First-principles data

DFT (r2SCAN) gives Hg4S3Te (Amm2) a volume of 28 Å³ per atom.

DFT (LDA) gives Cs2SnCl3I (I4mm) a volume of 37 Å³ per atom.

DFT-PBEsol gives Ga2BN2P (Imm2) a volume of 12 Å³ per atom.

DFT-PBEsol gives ZrRhP (F-43m) a volume of 17 Å³ per atom.

DFT (r2SCAN) predicts that InAsO4 (Cmmm) has a volume of 11 Å³ per atom.

SCAN+rVV10 gives Mg2InN (R-3m) a volume of 17 Å³ per atom.

hybrid DFT (HSE06) gives Sc2PBi (P63/mmc) a volume of 23 Å³ per atom.

hybrid DFT (HSE06) gives LaTi2CoPd (I4mm) a volume of 19 Å³ per atom.